rhombohedral NaVN₂ (space group R3) / r²SCAN / average volume per atom 15.8 Å3/atom
tetragonal Li₂SnH₆ (space group P4₂/mnm) / r²SCAN / average volume per atom 9.9 Å3/atom